Simulation summary

[r²SCAN] LaPdCuIn [R3m, No. 160]: field gradient Vzz (La) = -5.01 ×10²¹ V/m², field gradient's asymmetry (La) = 0.00, quadrupole coupling size (La) = 25.0 MHz, highest NQR line (La) = 5.35 MHz, field gradient Vzz (Pd) = 9.65 ×10²¹ V/m², field gradient's asymmetry (Pd) = 0.00
[r²SCAN] Sr₂Ag₄Sn₃Bi [P4̄m2, No. 115]: reflectance (450 nm) = 47 %, reflectance (550 nm) = 35 %, reflectance (633 nm) = 53 %, reflectance (650 nm) = 55 %